Computed values

## Si(100)-(2×1), with one NH2 and one H on each dimer, and every NH2 on the same side of the row, gain peak (mostly the antisymmetric C-H stretch of CH3 bonded to N; the higher in wavenumber of 2 such) in the infrared difference spectrum (after less before, reacting groups only, field normal to the surface, 20 cm-1 line width) of the step N-H* + Hf(NEtMe)4 → N-Hf(NEtMe)3* + HNEtMe, 1.2 nm² cell
r2SCAN+rVV10 results
remark: not checked against measurements; the product may have lower forms
IR intensity increase ΔI per cell, as one line of the same peak height: 20 km/mol